First-principles data

Crystal  Symmetry  System  Method  Result
BS2SeY4  No. 74  Imma order with 62% unlike pairs  BLYP  average DOS within approximately ±0.4 eV of the Fermi level 0.337 states/eV per atom
HfSe8TaTiZr  No. 8  at 2 GPa  rev-vdW-DF2  average DOS within approximately ±0.4 eV of the Fermi level 0.362 states/eV per atom
In3MnNi2  No. 123  at 3 GPa  HSE06 hybrid DFT  average DOS within approximately ±0.4 eV of the Fermi level 0.293 states/eV per atom; largest local spin magnetic moment μ_spin 4.322 μ_B
Cu5Al6  Immm  -  DFT-LDA  average DOS within approximately ±0.4 eV of the Fermi level 0.272 states/eV per atom
ordered In0.5Ga0.5As  No. 123  -  DFT-LDA  average DOS within approximately ±0.4 eV of the Fermi level 0.545 states/eV per atom
NbSi  No. 38  -  optB88-vdW  average DOS within approximately ±0.4 eV of the Fermi level 0.501 states/eV per atom
AlBCo4  No. 97  spins parallel  SOGGA  average DOS within approximately ±0.4 eV of the Fermi level 1.149 states/eV per atom; spin polarization near EF -51.50 %; largest local spin magnetic moment μ_spin 0.972 μ_B
HfMn4W  No. 164  -  DFT-LDA  average DOS within approximately ±0.4 eV of the Fermi level 1.358 states/eV per atom
B2CaFe2  No. 139  -  HSE06 hybrid DFT  average DOS within approximately ±0.4 eV of the Fermi level 0.329 states/eV per atom; largest local spin magnetic moment μ_spin 1.675 μ_B
Ni6Rh3TaV2  No. 12  -  HLE17  average DOS within approximately ±0.4 eV of the Fermi level 0.927 states/eV per atom
AlO4W  No. 14  -  r2SCAN meta-GGA  average DOS within approximately ±0.4 eV of the Fermi level 0.459 states/eV per atom; energy difference ΔE with respect to the C2/m ordered configuration 143.7 meV per atom
CoGe2  No. 64  -  DFT (PBEsol)  average DOS within approximately ±0.4 eV of the Fermi level 0.446 states/eV per atom